Simulation summary

[DFT (r2SCAN)] monoclinic C15Mo32 [No. 3], spin polarization neglected: ρ = 9.14 g/cm3, cohesive energy = 6.38 eV atom⁻¹, electronic DOS g(E_F) = 0.509 per eV per atom
[DFT (r2SCAN)] Pb3TiO5 [P21]: ρ = 7.66 g/cm3, energy relative to competing phases = 32 meV atom⁻¹, cohesive energy = 4.97 eV atom⁻¹